With r²SCAN+D3(BJ), we obtain for AuAsS (space group Cm) a cell volume per atom of 20 Å^3/atom.
Calculations on wurtzite-derived Zn$_2$PN$_3$ (uniaxial [100] strain of -2%) with PBEsol yield a strain energy of 3.590 meV per atom and an applied uniaxial stress (σ > 0 for tension) of -5.534 GPa.
Calculations on MgZnCdBeSe4 (space group I-4) with r²SCAN yield a cell volume per atom of 23 Å^3/atom.
With TASK, we obtain for ordered Mg$_{0.25}$Cd$_{0.5}$Zn$_{0.25}$S (space group P-42m, #111) a theoretical minimum direct band gap of 3.439 eV.
Calculations on K2Na2ThS4 (space group C2/m) with SevenNet-l3i5 (machine-learned potential) yield a formation enthalpy of -1.5 eV per atom.
Calculations on ordered Cs$_{0.5}$K$_{1.5}$AuBi (space group Pm, #6) with r²SCAN yield a formation enthalpy of -0.5 eV per atom.
Calculations on In4NAs3 (space group Cm) with PBEsol yield an ω$_{max}$(Γ) of the simulation cell of 482.0 cm⁻¹.
Calculations on Ir4SbAs3Se4 (space group R3) with HSE06 (remark: doubtful: it includes the strain energy of another functional's geometry) yield a mixing enthalpy with respect to P213 IrSbSe and P213 IrAsSe of 24.19 meV per atom.
With HSE06, we obtain for Hf$_2$WAl$_3$ (space group R-3m, #166) (under uniaxial strain of +3% in the [0001] direction, other dimensions fixed) a theoretical energy gap of 0.0 eV.
Calculations on LiLa2NbO6 (space group P21/c) with HSE06 yield a minimum first-shell coordination distance d$_{min}$ of Li of 2.154 angstrom and a longest Li bond length in the first coordination shell of 2.209 angstrom.
With r²SCAN, we obtain for ordered AlAs$_{0.5}$Sb$_{0.5}$ (space group C222, #21) a frequency of the lowest Γ-point optical mode (negative values denote imaginary frequencies) of 77.25 cm⁻¹, an average κ$_L$ at room temperature of 39.05 W m⁻¹ K⁻¹ and an average κ$_L$ at room temperature (isotopically pure) of 39.94 W m⁻¹ K⁻¹.
Calculations on ordered Mg$_{0.4}$Cd$_{0.4}$Zn$_{0.2}$Se (space group Imm2, #44) with CAM-B3LYP+SOC yield a theoretical energy gap of 4.7 eV.
Calculations on SnPb$_3$S$_3$Se (space group Pmmm, #47) with PBEsol yield a VRH shear modulus G of 30.94 GPa, a VRH Young's modulus of 78.94 GPa, an ω$_{max}$(Γ) of the simulation cell of 202.1 cm⁻¹, a Voigt-Reuss-Hill Poisson ratio ν$_{VRH}$ of 0.276, a polycrystalline longitudinal sound velocity of 3.686 km s⁻¹ and a transverse wave speed c$_T$ in a polycrystalline solid of 2.051 km s⁻¹.
Calculations on ordered HgS$_{0.5}$Se$_{0.25}$Te$_{0.25}$ (space group Cm, #8) with PBEsol yield a N(E) within ~0.2 eV of E$_F$ of 0.291 states/eV per atom.
Calculations on WRu$_3$N$_4$ (space group P3m1, #156) (using the WMo$_3$N$_4$ cell parameters) with r²SCAN yield a N(E) within ~0.2 eV of E$_F$ of 0.596 states/eV per atom.
Calculations on V$_2$Se (space group P4/nmm, #129) (using the V$_2$Te cell parameters) with HSE06+D3(BJ) yield a theoretical energy gap of 0.0 eV.
Calculations on HgSiN$_2$ (space group I-42d, #122) with PET-OMAD-S (machine-learned potential) yield a compression modulus of 179 GPa.
Calculations on Hf$_2$V$_3$Cu (space group R-3m, #166) (using the Hf$_2$V$_3$Pt cell parameters) with PBEsol yield a bulk resistivity × MFP, c direction of 12.52 10⁻¹⁶ Ω m².
Calculations on Ti$_2$AlAg (space group P4/mmm, #123) with LDA yield a cell volume per atom of 15 Å^3/atom.
Calculations on Ga2TeSe (space group P4mm) with OFR2 yield a N(E) within ~0.2 eV of E$_F$ of 0.354 states/eV per atom and a mean Fermi velocity ⟨v$_F$⟩ of 9.269 10⁵ m/s.
With HSE06, we obtain for Ti$_2$Ge$_2$O$_7$ (space group C2/m, #12) (using the Ti$_2$Si$_2$O$_7$ cell parameters) (remark: doubtful) a theoretical energy gap of 2.2 eV.
Calculations on ordered Ta$_{0.75}$Nb$_{0.25}$ (space group Cmcm, #63) with r²SCAN yield a N(E) within ~0.2 eV of E$_F$ of 1.250 states/eV per atom.
With HSE06, we obtain for CsTlCuAgBr$_3$Cl (space group P1, #1) an ω$_{max}$(Γ) of the simulation cell of 361.0 cm⁻¹ and a mixing enthalpy with respect to P1 CsTlCu$_2$Br$_3$Cl and P1 CsTlAg$_2$Br$_3$Cl of -2.825 meV per atom.
With r²SCAN, we obtain for In2ScAlAs4 (space group R3m) a cell volume per atom of 27 Å^3/atom.